Calculated properties

Crystal & Space group & Case & Method & Remark & Result \\
\hline
amorphous ternary oxide containing gallium and zinc in a mole ratio of 1 to 2 & - & Zn atom (bonded to 4 O; 3.58 Å from the defect) at interstitial H (charge -1; as H on metal; nearest metals Zn at 1.6 Å, Ga at 2.9 Å, Zn at 3.0 Å, Zn at 3.2 Å and Ga at 3.4 Å) & LAK on r2SCAN geometries & such values missed their lab check; a learned potential made the glass; usually not the lowest form at this charge & nuclear quadrupole coupling constant C_Q of ⁶⁷Zn -21.9 MHz \\
reaction of SiH$_2$(OH)-H with F⁻ in water that breaks the Si–H bond & - & 3 extra explicit H2O, [etchant] = 1 M, associative alternative to the lowest pathway found & DLPNO-CCSD(T)/CBS//B3LYP-D4 plus ωB97M-V/SMD solvation & this method missed its lab check & largest free energy barrier at 25 °C measured from the reactants or any preceding minimum 94.2 kJ mol⁻¹ \\
monoclinic HfO2 & P21/c & interstitial Ni, net spin 1 μB at charge +3 and 0 μB at charge +2 & DFT-r2SCAN & such energies were too low in their lab check & E$_{em}$^vert (e⁻ capture, initial q = +3) 3.59 eV \\
amorphous ternary oxide containing indium and gallium in a mole ratio of 1 to 2 & - & O atom (bonded to 1 In and 2 Ga; 3.64 Å from the defect) at an O vacancy (charge 0; the missing O was bonded to 2 In and 2 Ga; nearest metals In at 1.8 Å, Ga at 2.1 Å, Ga at 2.1 Å, In at 2.6 Å and Ga at 3.3 Å) & DFT-r2SCAN & not checked against measurements; a learned potential made the glass; with the core hole its sign may differ & initial-state O 1s core-level binding energy shift relative to the O average in the defect-free film -0.04 eV; ΔE$_B$(O 1s, initial state) with respect to the same site in the defect-free cell 0.20 eV \\
Sc in place of one Mo atom 2.3 Å below the stepped Mo(321) surface & - & - & rev-vdW-DF2 & this method missed its lab check on pure metals & substitution energy of Sc for Mo relative to bulk Sc and bulk Mo -0.18 eV; segregation energy relative to the equivalent site 4.0 Å below the surface (negative if this site is favored) 0.00 eV \\
amorphous InGaZnO_x (In/Ga/Zn molar ratio 1/3/2) & - & nearest metal to an H on metal at an O vacancy holding one H (charge -1; with two electrons trapped on metals) & LAK on r2SCAN geometries & such values missed their lab check; a learned potential made the glass; some sites may ionize in a larger cell; some sites aren't minima in HSE06; some sites include a lasting rearrangement of the glass; most sites are probably less stable than at charge +1 & average absolute value of e²qQ/h (C_Q) for ⁶⁷Zn at 9 such sites occupied by zinc 26.3 MHz; min abs(C_Q) of ⁶⁷Zn over 9 sites where the atom is Zn 11.7 MHz; max abs(C_Q) of ⁶⁷Zn over 9 sites where the atom is Zn 40.0 MHz; site-to-site variation in the absolute ⁶⁷Zn quadrupole coupling constant C_Q (1σ, 9 zinc sites) 7.9 MHz \\
amorphous ternary oxide containing indium and zinc in a mole ratio of 2 to 1 & - & O atom (bonded to 4 In at 2.08 to 2.29 Å), quenched structure 3, no defects & DFT-r2SCAN & such values missed their lab check; a learned potential made the glass & nuclear quadrupole coupling constant C_Q of ¹⁷O 2.63 MHz; quadrupolar asymmetry 0.43 \\
inverse spinel zinc orthostannate & P4$_1$22, no. 91 & interstitial fluorine atom & DD-RSH-CAM & a lower state may be missing; the carriers may be the host's own; a charge may not be stable; the guest may have taken a host atom's site; this method missed its lab check & highest stable charge state 3 e \\
3C-silicon carbide & - & cobalt dopant on a silicon site, charge state +1 & r2SCAN + T-matrix & not checked against measurements; the defect's scattering is probably a little low; a charged defect's resonance can depend on the cell's size & frequency of the lowest phonon-scattering resonance, sharp or broad, determined from scattering phase shifts 7.0 THz \\
clean Ge(111)-2×2 with adatoms & - & reaction Si(SiH3)4(g) → Si(SiH3)3* + SiH3* (dissociative adsorption; Si(SiH3)3 goes to the Ge adatom and SiH3 to the Ge rest atom) at an adatom and the nearest rest atom (bare Ge and bare Ge), 1.66 nm² cell & rev-vdW-DF2//r2SCAN+rVV10 & not checked against measurements & E$_{ads}$ of the unreacted molecule (negative = bound) -0.56 eV; reaction energy relative to the separated reactants -1.28 eV \\
gas-phase dissociation La(NH2)(NMe2)2⁺ → La(NH2)(NMe2)⁺ + NMe2 & - & - & ωB97M-V//ωB97X-D3(BJ) & not checked against measurements & reaction energy for dissociation at 0 K 1.49 eV \\
reactant complex for gas-phase abstraction from CoH(PF$_3$)$_4$ by atomic hydrogen to give Co(PF$_3$)$_4$ and H$_2$ & - & 2S+1 = 2 & ωB97X-V & - & r_Co–H (bond cleaved in the reaction) 1.50 Å; Mayer bond order of the reaction's scissile Co–H bond 0.71; interatomic distance for the H-H bond made in the reaction 1.89 Å; H–H Mayer bond order (bond formed in the reaction) 0.05 \\